Calculated properties

| crystal | theory | remark | Schottky barrier to the conduction band [eV] | Schottky barrier to the valence band [eV] |
|---|---|---|---|---|
| NiP on ZnO(000-1) | r2SCAN with HSE06 band edges | this method failed its lab check | -0.05 | 2.55 |
| film of TiSi2 (001) [Fddd] on In4Sn3O12 (001) | r2SCAN+rVV10 with HSE06 band edges | this method failed a lab check: a barrier's change between two metals on one substrate | -0.39 | 3.17 |
| film of PtCoO2 (01-12) on KLuS2 (10-14) | r2SCAN+rVV10 with HSE06 band edges | this method failed a lab check: a barrier's change between two metals on one substrate | 1.91 | 1.37 |
| film of hexagonal YSi2 (11-20) on BaO2H2 (001) | r2SCAN+rVV10 with HSE06 band edges | this method failed a lab check: a barrier's change between two metals on one substrate | 2.55 | 3.93 |
| Pt3Sn on 3C-SiC(001) | r2SCAN with HSE06 band edges | this method failed its lab check | 0.80 | 1.42 |
| film of Ta4N5 (001) on SiO2 (001) [P41212] | r2SCAN+rVV10 with HSE06 band edges | this method failed a lab check: a barrier's change between two metals on one substrate | 2.46 | 5.10 |
| ScNi2Ga contact to CdZnTe2 (001) | r2SCAN with HSE06 band edges | this method failed its lab check | 0.25 | 1.23 |
| Fe (110) contact to ML antimonene | r2SCAN+rVV10 with HSE06 band edges | this method failed a lab check: a barrier's change between two contacts, against spectra | 0.799 | 0.67 |